First-principles data

- gas-phase dissociative ionization e⁻ + Co(vtms)(CO)2(NO) → Co(CO)2(NO) + SiMe3(vinyl)⁺ + 2 e⁻, vtms: vinyltrimethylsilane: ωB97M-V//ωB97X-D3(BJ) (remark: not checked against measurements; spin-contaminated) thermodynamic energy threshold E_thr at 0 K 10.13 eV
- gas-phase dissociative electron attachment e⁻ + LaH(OEt)2 → LaH(OEt)⁻ + OEt: r2SCAN-D4//ωB97X-D3(BJ) (remark: not checked against measurements; a structure keeps a stray imaginary mode) thermodynamic energy threshold E_thr at 0 K 3.88 eV
- gas-phase dissociative ionization e⁻ + S(OtBu)2 → S(OtBu)⁺ (as loosely held pieces) + OtBu + 2 e⁻: B2GP-PLYP-D3(BJ)//ωB97X-D3(BJ) (remark: not checked against measurements) thermodynamic energy threshold E_thr at 0 K 10.52 eV
- gas-phase dissociative ionization e⁻ + SnCl3(hfac) → SnCl2(hfac)⁺ + Cl + 2 e⁻, hfac: hexafluoroacetylacetonato: PBE0-D3(BJ)//ωB97X-D3(BJ) (remark: not checked against measurements) thermodynamic energy threshold E_thr at 0 K 10.86 eV
- gas-phase dissociative electron attachment e⁻ + ScEt2(OH) → ScEt2⁻ + OH: PBE0-D3(BJ)//ωB97X-D3(BJ) (remark: not checked against measurements) thermodynamic energy threshold E_thr at 0 K 4.83 eV
- gas-phase dissociative ionization e⁻ + CrO2(OH)(OiPr) → CrO2(OH)⁺ + OiPr + 2 e⁻: PBE0-D3(BJ)//ωB97X-D3(BJ) (remark: not checked against measurements) thermodynamic energy threshold E_thr at 0 K 13.34 eV
- ionizing electron–Nb(SiH3)F4 collision in the gas phase that yields the NbF4 cation, a neutral SiH3 fragment and 2 free electrons: CCSD(T)//ωB97X-D3(BJ) (remark: not checked against measurements) thermodynamic energy threshold E_thr at 0 K 10.02 eV
- gas-phase dissociative ionization e⁻ + Te(NEt2)(OH) → Te(OH)⁺ + NEt2 + 2 e⁻: B2GP-PLYP-D3(BJ)//ωB97X-D3(BJ) (remark: not checked against measurements) thermodynamic energy threshold E_thr at 0 K 10.54 eV
- gas-phase dissociative electron attachment e⁻ + YH(OiPr)2 → YH(OiPr)⁻ + OiPr: r2SCAN-D4//ωB97X-D3(BJ) (remark: not checked against measurements) thermodynamic energy threshold E_thr at 0 K 4.12 eV
- gas-phase dissociative ionization e⁻ + NbEtCl4 → NbCl4 + C2H5⁺ + 2 e⁻: CCSD(T)//ωB97X-D3(BJ) (remark: not checked against measurements; some of this molecule's thresholds have a large triples correction) thermodynamic energy threshold E_thr at 0 K 9.73 eV
- gas-phase dissociative ionization e⁻ + Cr(CO)5(CNMe) → Cr(CO)4(CNMe) + CO⁺ + 2 e⁻, CNMe: methyl isocyanide: ωB97M-V//ωB97X-D3(BJ) thermodynamic energy threshold E_thr at 0 K 15.83 eV
- the gas-phase dissociative ionization e⁻ + Te(OH)(OtBu) → Te(OtBu)⁺ + OH + 2 e⁻: B2GP-PLYP-D3(BJ)//ωB97X-D3(BJ) (remark: not checked against measurements) thermodynamic energy threshold E_thr at 0 K 10.66 eV
- gas-phase dissociative ionization e⁻ + Ir(NMe2) → Ir + NMe2⁺ (rearranged) + 2 e⁻: CCSD(T)//ωB97X-D3(BJ) (remark: not checked against measurements) thermodynamic energy threshold E_thr at 0 K 8.62 eV
- the gas-phase dissociative electron attachment e⁻ + Mg(EtCp)(OH) → Mg(EtCp)⁻ + OH: B2GP-PLYP-D3(BJ)//ωB97X-D3(BJ) (remark: not checked against measurements) thermodynamic energy threshold E_thr at 0 K 3.67 eV
- the gas-phase ion-pair formation e⁻ + LaEt3 → LaEt2⁺ + C2H5⁻ + e⁻: B2GP-PLYP-D3(BJ)//ωB97X-D3(BJ) (remark: not checked against measurements) thermodynamic energy threshold E_thr at 0 K 7.67 eV
- gas-phase electron-impact dissociation of the THF adduct CoCl2(THF) into the ion pair CoCl(THF)⁺/Cl⁻, thf: tetrahydrofuran: r2SCAN-D4//ωB97X-D3(BJ) (remark: not checked against measurements) thermodynamic energy threshold E_thr at 0 K 7.21 eV